Simulation summary

DFT-HSE06 predicts that O vacancy with added N near the amorphous HfO2/amorphous InGa3Zn2O8 interface (z = 0.1 Å into amorphous HfO2, with z = 0 at interface 2) (remark: one site in one model; the glass itself may hold the carrier; includes a wider rearrangement of the stack; its depth differs with its charge; this method missed its lab check) has a (+4/+1) charge transition level above the a-InGa3Zn2O8 VBM of 2.01 eV.
DFT-r2SCAN gives interstitial O near the a-Al2O3/a-InGa3Zn2O8 interface (2.9 Å from interface 2 in a-Al2O3, bonded to 4 Al for q = +2 and to 3 Al for q = -2) (remark: one site in one model; one charge is only metastable; the glass itself may hold the carrier; the same calculation in HSE06 missed its lab check) a (+1/0) charge transition level above the a-InGa3Zn2O8 VBM of -0.40 eV.